Calculated properties

HCl + TiF3(NH2) → NH3 + TiF3Cl (in water) (1 molar in pure water, molecules treated as undissociated, explicit solvent omitted) was studied in DLPNO-CCSD(T)/CBS//B3LYP-D4 plus ωB97M-V/SMD solvation (remark: checked against only a few measurements), where its free-energy change ΔG from reactants to products at 25 °C equals -53.2 kJ mol⁻¹.
Within r²SCAN+rVV10, a periodically repeated stack of (001)-oriented TiO2 and GeO2 layers on a common anatase lattice (sublayers of 2 and 1 cation planes, respectively, stress-free C2/c structure) (remark: not checked against measurements) is found to have an O contribution to the valence band maximum of 0.94, a Ti contribution to the valence band maximum of 0.06 and a Ti character of the CBM of 0.98.
Within r2SCAN meta-GGA, a Ga dangling bond with three N back-bonds where Ge replaces the Ga, near the Si3N4/Al0.25Ga0.75N interface on the polar faces (cation-polar (0001) Al0.25Ga0.75N/Si3N4 interface #1, site 0.6 Å into Al0.25Ga0.75N) (remark: one site in one model; the same calculation in HSE06 missed its lab check) is found to have a (+2/+1) charge transition level above the VBM of Al0.25Ga0.75N of 0.71 eV and a (+1/0) charge transition level above the VBM of Al0.25Ga0.75N of 1.11 eV.
C on O's site next to Sn on In's site in bixbyite In2O3 (Ia-3) (charge 0, spin 1/2, on the In site with 6 O at a mean 2.18 Å, about C1 symmetry, nucleus: O with 1 Sn at 2.16 Å and 3 In at 2.16 to 2.29 Å, 2.88 Å from the atom with the most spin) was studied in DD-PBE0 on HSE06 geometries, where its isotropic hyperfine interaction with the oxygen-17 nucleus equals -27.0 MHz, its anisotropic part b of the ¹⁷O hyperfine interaction (A∥ = a_iso + 2b) equals -9.06 MHz, its oxygen-17 quadrupole coupling constant (QCC) equals 1.82 MHz and its net unpaired spin inside the atomic Voronoi polyhedron equals 0.052 electrons.
Within PBEsol ΔSCF on r²SCAN+rVV10 geometries, an O atom (bonded to Mo) of intact adsorbed MoO2Cl2 on hydroxyl-terminated monoclinic HfO2 (-111) (terminal OH: 2.3 nm⁻², bridging OH: 2.3 nm⁻², H2O: 2.3 nm⁻²) (areal coverage of 0.76 per square nanometer) (remark: not checked against measurements; a bond of the surface opens) is found to have an O 1s binding energy shift relative to O bonded to Mo in gas-phase MoO2Cl2 of -2.49 eV.
an O vacancy near the interface of a-Al2O3 on ML WSe2 (within a-Al2O3, 5.5 Å beyond interface 2, first shell of 3 Al) was studied in HSE06+D3(BJ) (remark: one site in one model; shallow levels aren't counted; includes a wider rearrangement of the stack; a lower structure may be missing), where its stable defect charge at EF = EV of 1L-WSe2 equals 2 e and its net charge of the most stable defect state when the Fermi level is aligned with the CBM of the WSe2 monolayer equals 0.00 e.
C at a vacancy of Pt near Pt on Al's site in Pt-Al compound Pt2Al3 (P-3m1) (single substitution at one Al site, Wyckoff 2d) was studied in r2SCAN meta-GGA (remark: not checked against measurements), where its formation energy relative to that of off-center C on Al's site, at the 2d Al site equals -0.48 eV.
C on O's site next to S on O's site in beta-Ga2O3 (C2/m) (charge +1, spin 1/2, on the O site with 3 Ga at a mean 1.91 Å and the O site with 3 Ga at a mean 1.91 Å, about C1 symmetry, nucleus: S with 1 C at 1.75 Å and 2 Ga at 2.23 to 2.35 Å, part of the defect, 1.75 Å from the atom with the most spin) was studied in r²SCAN on HSE06 geometries (remark: this charge is never the stable one; the isotropic part lacks core polarization), where its isotropic hyperfine parameter a for ³³S equals 6.43 MHz and its anisotropic ³³S hyperfine parameter b (A∥ = a + 2b) equals 10.5 MHz.
Al atom adsorbed on Ru(0001) at an Al precoverage of 13.8 nm⁻² (in-plane cell area 1.02 nm²) was studied in rev-vdW-DF2 (remark: the surface itself rearranges), where its net atoms-in-molecules (AIM) charge of the adsorbate equals 0.72 e, its work function change upon adsorption, ΔΦ equals -0.09 eV and its highest adsorbate normal-mode frequency (harmonic approximation) equals 297 1/cm.
Within CCSD(T)//ωB97X-D3(BJ), the gas-phase dissociative ionization e⁻ + ZnH(OSiMe3) → Zn(OSiMe3)⁺ (rearranged) + H + 2 e⁻ (remark: not checked against measurements) is found to have a thermochemical threshold Eth(0 K) of 9.59 eV.
a single W adatom on clean TiC(100) was studied in transition-state theory on r²SCAN+rVV10 (remark: this method missed its lab check on barriers), where its per-path rate constant for hopping in the lowest-barrier direction at 25 °C equals 2.4e-09 s⁻¹, its per-path rate constant for hopping in the lowest-barrier direction at 100 °C equals 5e-05 s⁻¹, its per-path rate constant for hopping in the lowest-barrier direction at 250 °C equals 4.2 s⁻¹ and its per-path rate constant for hopping in the lowest-barrier direction at 400 °C equals 2200 s⁻¹.
Within ωB97M-V//r²SCAN+rVV10, the ligand transfer Cl* + BBr3 → Br* + BClBr2, which hands Br to a top Cu atom (originally bonded to 3 Cl) on CuCl (110) surface (surface area of 1.60 nm² per cell) (remark: not checked against measurements; includes a rearrangement after desorption; the ligand ends on another atom; the whole slab distorted, so it may not be the real surface) is found to have an E_des of the gaseous product of -0.36 eV.
An ordered monolayer of the phosphonic acid C12H11O3P (R-PO(OH)2 → RPO3H* + H*, R = biphenyl-4-yl, H* on a surface anion) on bare rutile TiO2(110) was studied in BEEF-vdW on rev-vdW-DF2 geometries (remark: this kind of calculation missed its lab check; sensitive to the slab's thickness; at one density or more, not every molecule is bonded to the surface; at one density or more, protons moved, so the layer isn't quite the equation's product), where its grafting density σ with minimum energy per molecule (σ = 2.61, 3.49 or 5.23) equals 2.61 molecules/nm².
Within r²SCAN+rVV10//rev-vdW-DF2, CHCCCHCCO* dissociation into CHCCCHC* and CO* on Ir(100) (remark: the same calculation in rev-vdW-DF2 missed its lab check) is found to have an activation energy (Ea) relative to the adsorbed reactant state of 0.55 eV.
A Ga atom (bonded to 4 O; 3.60 Å from the defect) at an O vacancy (charge 0; the missing O was bonded to 2 Ga and 1 Zn; nearest metals Ga at 1.5 Å, Ga at 1.5 Å, Zn at 2.1 Å, Zn at 3.0 Å and Zn at 3.4 Å) in amorphous gallium zinc oxide with an atomic Ga:Zn ratio of 1:5 was studied in HSE06 on r²SCAN geometries (remark: such values missed their lab check; a learned potential made the glass), where its ⁷¹Ga QCC (C_Q) equals 14.8 MHz.
the elementary reaction CH2CCHCCH* → CH2CCHC* + CH* on the Sc–Si termination of ScSi(010) (indices for a cell with c < a < b) was studied in harmonic transition-state theory on RPBE//rev-vdW-DF2, where its log10 kf(200 °C) in s⁻¹ equals 2.1, its log10 kf(300 °C) in s⁻¹ equals 4.0, its log10 kf(400 °C) in s⁻¹ equals 5.4, its base-10 logarithm of the per-site reverse rate constant in s⁻¹ at 300 °C and unit coverages equals 5.6 and its log10 of the reactive uptake coefficient per gas-surface collision at T = 300 °C equals 0.0.
Within RPBE ΔSCF on r²SCAN+rVV10 geometries, a surface Pt atom (bonded to 9 Pt, and to C of the adsorbate; 0.1 Å above the adsorbate-free surface's top heavy atom; one of 3 alike) beside the adsorbed product of the step Pt(MeCp)Me3 → C9H15Pt* + H* (Pt(MeCp)Me3 dissociates at a C-H bond of the ring's methyl) on bare Pt(111) surface (areal coverage of 0.94 per square nanometer) (remark: its lab check passed, but had no case like this; the program warned about the relaxation's electronic state; the product may have lower forms) is found to have a binding energy of the Pt 4f7/2 photoemission line (zero at the Fermi level, calibrated using one measured line) of 71.04 eV and a Pt 4f7/2 relative binding energy (substrate line set to zero) of -0.02 eV.
The removal of one surface atom as H2O(g) on HF/hexagonal La2O3(0001) at 1.7 HF nm⁻², from the clean surface (surface area of 1.20 nm² per cell) was studied in RPBE//r²SCAN+rVV10 (remark: not checked against measurements; a rebuilt layer, which a real surface needn't reach; an upper bound), where its energy cost of removal at the easiest site found, with any ligands abstracted from the surface equals 0.85 eV.
Within r²SCAN+rVV10, the band of the Si-O stretch of OH bonded to Si (mixed with the motion of the slab's own bonds; the higher in wavenumber of 2 such; 2 modes per cell) at the reacting site after the step O-SiMe3* + AlMe3 → O-AlMe2* + SiMe4 (earlier: SiMe3(NMe2) binds at O-H and loses NMe2 as HNMe2) on α-cristobalite SiO2(101) with 4.9 single silanols per nm² (1.6 nm² cell) (remark: not checked against measurements; the product may have lower forms) is found to have an IIR per cell (E ⊥ surface) of 27 km/mol.
OH/Rh(111) precovered with hfac at a density of 1.3 nm⁻² (1.57 nm² cell, hfac: hexafluoroacetylacetonate) was studied in rev-vdW-DF2, where its net atoms-in-molecules (AIM) charge of the adsorbate equals -0.37 e, its work function change upon adsorption, ΔΦ equals -0.01 eV and its highest adsorbate normal-mode frequency (harmonic approximation) equals 3404 1/cm.
A Cl atom (bonded to Ti; one of 2 alike) of intact adsorbed TiCl4 on clean GaAs(110) (areal coverage of 0.74 per square nanometer) was studied in HSE06 ΔSCF on r²SCAN+rVV10 geometries (remark: its lab check passed, but had no case like this), where its Cl 2p3/2 binding energy (referenced to the vacuum level of the adsorbate-free surface, calibrated to one measured line) equals 203.31 eV.
Phosphorus replacing germanium adjacent to a germanium-site vacancy in zincblende SiGe (atomically ordered alloy, net magnetization 1 μB/cell (q = 0), 0 μB/cell (q = -1)) was studied in DD-r²SCAN (remark: the same atoms are lower as another defect; it has rearranged away from the named sites; a lower electronic state was found; from an extrapolated curve; such values missed their lab check), where its ΔE_rel at q = 0, initial geometry q = -1 equals 0.28 eV.
Zinc replacing bismuth in alpha-Bi2Te3 was studied in HSE06 hybrid DFT, where its Zn–Te nearest-neighbour bond length for charge -1 equals 2.61 Å and its off-centre displacement of the Zn atom at charge -1 equals 1.19 Å.
an α-In2Se3-type AlInS3 monolayer ordered S-Al-S-In-S upward (AbBaC-stacked and polar, strained to the lattice of the polar form, which has its tetrahedral metal below) was studied in DFT-LDA (remark: not checked against measurements), where its energy relative to the polar phase equals -6.25 meV per 5-atom cell.